Simulation summary

According to r²SCAN, tetragonal Al1 Mn2 Pt1 (I4̄m2, tetragonal) has a PDOS(E_F) of manganese 3d orbitals per eV per atom of Mn of 0.55, a PDOS(E_F) of platinum 5d orbitals per eV per atom of Pt of 0.16 and a PDOS(E_F) of aluminum 3p orbitals per eV per atom of Al of 0.26.

According to r²SCAN, SrPd4CuSn2 (R-3m) has a PDOS(E_F) of strontium 4d orbitals per eV per atom of Sr of 0.56, a PDOS(E_F) of palladium 4d orbitals per eV per atom of Pd of 0.25, a PDOS(E_F) of copper 3d orbitals per eV per atom of Cu of 0.14, a PDOS(E_F) of tin 5s orbitals per eV per atom of Sn of 0.069 and a PDOS(E_F) of tin 5p orbitals per eV per atom of Sn of 0.56.

According to r²SCAN, tetragonal Ca1 Mg2 Pt2 (I4/mmm, tetragonal) has a PDOS(E_F) of calcium 3d orbitals per eV per atom of Ca of 0.20 and a PDOS(E_F) of platinum 5d orbitals per eV per atom of Pt of 0.17.

At the r2SCAN+rVV10 level, monoclinic Bi3 La6 Se2 Te1 (C2/m, monoclinic) shows a PDOS(E_F) of selenium 4p orbitals per eV per atom of Se of 0.044.